Calculated properties

Task: estimate the scalar-relativistic r²SCAN result for a two-atom system of uncharged Ca and Lu in free space (lowest-energy spin-unrestricted solution found).
Answer: ⟨S**2⟩ at r = 0.3 Å 3.76, ⟨S**2⟩ at r = 0.35 Å 3.76, ⟨S**2⟩ at r = 0.4 Å 3.76, ⟨S**2⟩ at r = 0.45 Å 0.78, ⟨S**2⟩ at r = 0.5 Å 0.77 and ⟨S**2⟩ at r = 0.6 Å 3.76

Task: estimate the HSE result for single H adatom on a freestanding 1T-PtSe<sub>2</sub> monolayer (remark: a hybrid suits the metal reservoir poorly; not checked against measurements).
Answer: zero-charge defect formation energy, H<sub>2</sub> gas reservoir 0.93 eV

Task: estimate the RPBE ΔSCF on r²SCAN+rVV10 geometries result for a Cl atom (in ClGe; bonded to Ge) of reacted GeCl4 (split into ClGe (on Ru) and 3 × Cl (on Ru)) on clean Ru(0001) (adsorbed at a surface density of 0.99 × 10¹⁴ per cm²) (remark: its lab check passed, but had no case like this; other products may be lower; a charge-transfer final state, so the main line may lie higher).
Answer: BE(Cl 2p3/2) relative to the Fermi edge with single-line experimental calibration 198.33 eV

Q: What does HSE give for interstitial hydrogen in amorphous indium gallium oxide (In:Ga = 1:5) (simulation cell of 180 atoms, sample ID 5, Fermi level at the conduction band bottom, energies vs. ½H<sub>2</sub>) (remark: a learned potential made the glass; not checked against measurements; includes a lasting rearrangement of the glass)?
A: The formation energy of a hydroxyl with two nearby trapped electrons at the most stable site in charge state -1 is 0.30 eV.